Calculated properties

formula & space group & case & method & remark & result \\
\hline
AuAl2 & - & (311) film, about 13 Å thick, with Ga for the outermost Al & r2SCAN meta-GGA & - & density of electronic states g(E) within roughly 0.2 eV on either side of the Fermi level 0.421 states/eV per atom \\
Zr3Pt3ZnAl2 & - & slab cut parallel to the (010) plane, ~12 Å slab cut parallel to the {10-10} planes of the hexagonal parent structure & HSE06 hybrid DFT & - & density of electronic states g(E) within roughly 0.2 eV on either side of the Fermi level 0.471 states/eV per atom \\
Ag7Cu2(100) surface & No. 2 & thickness t = 19.2 Å & HISS & doubtful: a label or description may not fit the structure that was computed & density of electronic states g(E) within roughly 0.2 eV on either side of the Fermi level 0.211 states/eV per atom \\
Mn4RhCo3(100) surface & No. 139 & thickness t = 8.1 Å & r2SCAN meta-GGA & - & density of electronic states g(E) within roughly 0.2 eV on either side of the Fermi level 0.667 states/eV per atom; spin polarization P close to the Fermi level 44.61 %; maximum site-projected spin moment 3.789 Bohr magnetons \\
β-RhBi2(010) surface & - & thickness t = 12.8 Å & r2SCAN+SOC & - & density of electronic states g(E) within roughly 0.2 eV on either side of the Fermi level 0.516 states/eV per atom \\
CaPtAl(100) surface & No. 129 & thickness t = 4.2 Å & r2SCAN meta-GGA & doubtful & density of electronic states g(E) within roughly 0.2 eV on either side of the Fermi level 0.580 states/eV per atom \\
Zr3VIn2C2 & No. 156 & - & r2SCAN+D3(BJ)-ATM & - & density of electronic states g(E) within roughly 0.2 eV on either side of the Fermi level 0.377 states/eV per atom \\
La2Rh2Zn & - & slab cut parallel to the (001) plane, around 12 Å in thickness, indices relative to the ordered structure's axes, outermost Rh exchanged for Pt & optB88-vdW & - & density of electronic states g(E) within roughly 0.2 eV on either side of the Fermi level 0.756 states/eV per atom \\
Cr8N & P42/mnm & (100) surface, 4.1 Å film & r2SCAN meta-GGA & - & density of electronic states g(E) within roughly 0.2 eV on either side of the Fermi level 0.901 states/eV per atom \\
IrCo4Pt(11-20) surface & No. 164 & thickness t = 7.8 Å & HSE06 hybrid DFT & - & density of electronic states g(E) within roughly 0.2 eV on either side of the Fermi level 0.225 states/eV per atom; spin polarization P close to the Fermi level -2.06 %; maximum site-projected spin moment 2.307 Bohr magnetons \\
NbNiAs & - & slab cut parallel to the (100) plane, ca. 9 Å thick, outermost arsenic exchanged for antimony & HISS+SOC & - & density of electronic states g(E) within roughly 0.2 eV on either side of the Fermi level 0.365 states/eV per atom \\
ScZrN2(11-20) surface & No. 166 & thickness t = 8.0 Å & HSE12s & doubtful & density of electronic states g(E) within roughly 0.2 eV on either side of the Fermi level 0.365 states/eV per atom \\
MgSc2Sn2 & P4/mbm & (100) surface, 3.7 Å film & HSE06 hybrid DFT & - & density of electronic states g(E) within roughly 0.2 eV on either side of the Fermi level 0.722 states/eV per atom \\
Ta3V2Mo3(010) surface & No. 71 & thickness t = 9.0 Å & HSE06 hybrid DFT & - & density of electronic states g(E) within roughly 0.2 eV on either side of the Fermi level 0.707 states/eV per atom \\
Cu3Si2 & R-3m & (0001) surface, 9.8 Å film & DFT (PBEsol) & - & density of electronic states g(E) within roughly 0.2 eV on either side of the Fermi level 0.428 states/eV per atom \\
ScInAl & No. 187 & - & r2SCAN meta-GGA & - & density of electronic states g(E) within roughly 0.2 eV on either side of the Fermi level 0.392 states/eV per atom; mean Fermi velocity ⟨vF⟩ 5.357 10⁵ m/s \\
V2RhPd2(110) surface & No. 139 & thickness t = 3.8 Å & r2SCAN meta-GGA & - & density of electronic states g(E) within roughly 0.2 eV on either side of the Fermi level 1.092 states/eV per atom \\
Zr2RhNi6(001) surface & No. 12 & thickness t = 6.0 Å & r2SCAN meta-GGA & - & density of electronic states g(E) within roughly 0.2 eV on either side of the Fermi level 1.500 states/eV per atom \\
Sc3Rh2Al & No. 123 & - & DFT (PBEsol) & doubtful & density of electronic states g(E) within roughly 0.2 eV on either side of the Fermi level 0.450 states/eV per atom \\
LaPd2Au & No. 51 & - & r2SCAN+SOC & - & density of electronic states g(E) within roughly 0.2 eV on either side of the Fermi level 0.283 states/eV per atom \\
Hf4C3 & No. 166 & - & N12 & - & density of electronic states g(E) within roughly 0.2 eV on either side of the Fermi level 0.385 states/eV per atom \\
Tl2RuCl2Br4 & C2/m & (110) surface, 11.3 Å film & DFT (PBEsol) & - & density of electronic states g(E) within roughly 0.2 eV on either side of the Fermi level 0.585 states/eV per atom; spin polarization P close to the Fermi level -90.14 %; maximum site-projected spin moment 1.192 Bohr magnetons \\
Ti2Ni & - & slab cut parallel to the (101) plane, film thickness ~14 Å, {310}-oriented with respect to the parent cubic axes, Zr in place of the outermost Ti & DFT-LDA & - & density of electronic states g(E) within roughly 0.2 eV on either side of the Fermi level 0.915 states/eV per atom \\
Pd8SbTe2 & - & (100) film, about 7 Å thick (on the ordered crystal's own axes), with Se for the outermost Te & optB86b-vdW & - & density of electronic states g(E) within roughly 0.2 eV on either side of the Fermi level 0.430 states/eV per atom \\